Simulation summary

r²SCAN on r²SCAN+rVV10 geometries gives the reaction Y-O + NH3 → Y-NH2 + H-O of one molecule with one Y-O bond in amorphous Y2O3 (at one 2.19 Å bond picked for a low transition state, with the attacked Y bonded to 6 O, and the leaving O to 3 Y at angles of 113° and 124° to the bond) (remark: barely checked against measurements; a learned potential made the glass; other bonds change too; probably about 0.2 eV too low, to judge by coupled cluster on molecules; the search is unsure in glasses with a metal; the attacked bond doesn't fully break; includes a lasting rearrangement of the glass) a barrier height ΔE‡ relative to the infinitely separated molecule and glass of 0.17 eV.
r²SCAN+rVV10 predicts that the reaction Si-Si + CH3OH → Si-OCH3 + H-Si of one molecule with one Si-Si bond in a-Si:H with 10 at.% H (H$_{12}$Si$_{108}$ model) (at one 2.43 Å bond picked for a low product, with the attacked Si bonded to 4 Si, and the leaving Si to 4 Si at angles of 62°, 91° and 119° to the bond) (remark: barely checked against measurements; a learned potential made the glass; other bonds change too; some cells of the glass have a lower form; probably about 0.2 eV too low, to judge by coupled cluster on molecules; a higher saddle may lie on the way) has a barrier height ΔE‡ relative to the infinitely separated molecule and glass of 1.61 eV.
r²SCAN+rVV10 predicts that the reaction Hf-O + NH3 → Hf-NH2 + H-O of one molecule with one Hf-O bond in Hf$_2$Si$_2$O$_5$N$_2$ (amorphous) (at one 1.89 Å bond picked as typical, with the attacked Hf bonded to 3 O and 2 N, and the leaving O to 1 Si and 1 Hf at an angle of 157° to the bond) (remark: barely checked against measurements; a learned potential made the glass; probably about 0.2 eV too low, to judge by coupled cluster on molecules; the search is unsure in glasses with a metal; the attacked bond doesn't fully break) has a barrier height ΔE‡ relative to the infinitely separated molecule and glass of 1.81 eV and an E$_{TS}$ − E(lowest state of the molecule beside the bond) of 2.47 eV.
PBE0-D3(BJ) on r²SCAN+rVV10 geometries predicts that the reaction In-O + H2 → In-H + H-O of one molecule with one In-O bond in In$_2$O$_3$ (amorphous) (one typical site: 2.24 Å bond, attacked In with 6 O neighbors, leaving O with 4 In neighbors, angles to the bond 97°, 99° and 111°) (remark: barely checked against measurements; a learned potential made the glass; probably about 0.2 eV too low, to judge by coupled cluster on molecules; the search is unsure in glasses with a metal; reducing the cations instead may be far more favourable) has a barrier height ΔE‡ relative to the infinitely separated molecule and glass of 1.71 eV and an E$_{TS}$ − E(lowest state of the molecule beside the bond) of 0.34 eV.
rev-vdW-DF2 on r²SCAN+rVV10 geometries gives the reaction Si-O + H2 → Si-H + H-O of one molecule with one Si-O bond in a-SiO$_2$ with a low mass density (single 1.62 Å bond picked for low TS energy, attacked Si 4-fold coordinated by O, leaving O 2-fold coordinated by Si, bond angle at that O 129°) (remark: barely checked against measurements; the glass is a bond-switching model; probably about 0.2 eV too low, to judge by coupled cluster on molecules) a barrier height ΔE‡ relative to the infinitely separated molecule and glass of 1.96 eV and an E$_{TS}$ − E(lowest state of the molecule beside the bond) of 2.07 eV.
PBE0-D3(BJ) on r²SCAN+rVV10 geometries gives the reaction C-C + HBr → C-Br + H-C of one molecule with one C-C bond in hydrogenated a-C containing 36 atom % H (C$_{96}$H$_{54}$ supercell) (at one representative 1.58 Å bond, attacked C coordinated to 2 H and 2 C, leaving C coordinated to 1 H and 3 C at 101°, 106° and 113° to that bond) (remark: barely checked against measurements; the glass is a bond-switching model; probably about 0.2 eV too low, to judge by coupled cluster on molecules; the highest of 2 saddles) a barrier height ΔE‡ relative to the infinitely separated molecule and glass of 2.59 eV and an E$_{TS}$ − E(lowest state of the molecule beside the bond) of 1.91 eV.
r²SCAN on r²SCAN+rVV10 geometries gives the reaction Si-O + NH3 → Si-NH2 + H-O of one molecule with one Si-O bond in La$_2$Si$_2$O$_7$ (amorphous) (averaged over 2 representative bonds) (remark: barely checked against measurements; a learned potential made the glass; probably about 0.2 eV too low, to judge by coupled cluster on molecules; the search is unsure in glasses with a metal; at some sites the attacked bond doesn't fully break; a higher saddle may lie on the way; at some sites it includes a lasting rearrangement of the glass) a barrier height ΔE‡ relative to the infinitely separated molecule and glass of 2.42 eV.
PBE0-D3(BJ) on r²SCAN+rVV10 geometries gives the reaction Si-Si + H2S → Si-SH + H-Si of one molecule with one Si-Si bond in hydrogenated amorphous silicon carbide (SiC:H) with 42% H (modelled as Si40C44H60) (at one 2.47 Å bond picked as typical, with the attacked Si bonded to 3 C and 1 Si, and the leaving Si to 3 C and 1 Si at angles of 101°, 110° and 119° to the bond) (remark: barely checked against measurements; the glass is a bond-switching model; probably about 0.2 eV too low, to judge by coupled cluster on molecules) a barrier height ΔE‡ relative to the infinitely separated molecule and glass of 2.45 eV and an E$_{TS}$ − E(lowest state of the molecule beside the bond) of 0.68 eV.
rev-vdW-DF2 on r²SCAN+rVV10 geometries gives the reaction Ga-O + CH3OH → Ga-OCH3 + H-O of one molecule with one Ga-O bond in InGaZnO$_4$ (amorphous) (at one 1.84 Å bond selected for low product energy, attacked Ga coordinated by 4 O, leaving O by 2 Ga and 1 Zn, its other bonds at 111° and 123° to the breaking bond) (remark: barely checked against measurements; a learned potential made the glass; other bonds change too; probably about 0.2 eV too low, to judge by coupled cluster on molecules; the search is unsure in glasses with a metal) a barrier height ΔE‡ relative to the infinitely separated molecule and glass of 1.49 eV.
rev-vdW-DF2 on r²SCAN+rVV10 geometries gives the reaction W-O + HCl → W-Cl + H-O of one molecule with one W-O bond in amorphous WO3 (mean over 3 typical bonds) (remark: barely checked against measurements; a learned potential made the glass; its cells are open ones, with large voids; probably about 0.2 eV too low, to judge by coupled cluster on molecules; the search is unsure in glasses with a metal; at some sites the attacked bond doesn't fully break) a barrier height ΔE‡ relative to the infinitely separated molecule and glass of 0.60 eV.
PBE0-D3(BJ) on r²SCAN+rVV10 geometries predicts that the reaction Ge-Se + HCl → Ge-Cl + H-Se of one molecule with one Ge-Se bond in GeSe (amorphous) (averaged over 3 representative bonds) (remark: barely checked against measurements; a learned potential made the glass; probably about 0.2 eV too low, to judge by coupled cluster on molecules; many such bonds gave no path; at some sites the attacked bond doesn't fully break; at some sites a higher saddle may lie on the way) has a barrier height ΔE‡ relative to the infinitely separated molecule and glass of 1.06 eV and an E$_{TS}$ − E(lowest state of the molecule beside the bond) of 1.00 eV.
r²SCAN on r²SCAN+rVV10 geometries gives the reaction Se-Se + HCl → Se-Cl + H-Se of one molecule with one Se-Se bond in GeSe$_2$ (amorphous) (at a representative 2.35 Å bond whose attacked Se binds 1 Se and 1 Ge and whose leaving Se binds 1 Se and 1 Ge at 99° to the bond) (remark: barely checked against measurements; a learned potential made the glass; other bonds change too; probably about 0.2 eV too low, to judge by coupled cluster on molecules) a barrier height ΔE‡ relative to the infinitely separated molecule and glass of 1.47 eV and an E$_{TS}$ − E(lowest state of the molecule beside the bond) of 1.70 eV.